DFT results

MACE-MPA-0 (machine-learned potential) run on MoSi5C6 (P3m1) (remark: without LO-TO splitting) finished: ω_max(Γ) = 866 1/cm
GGA-PBEsol run on MgCd4Se5 (R3m, No. 160), biaxially strained by +1.2% in the (0001) plane (remark: without LO-TO splitting) finished: ω_max(Γ) = 290 1/cm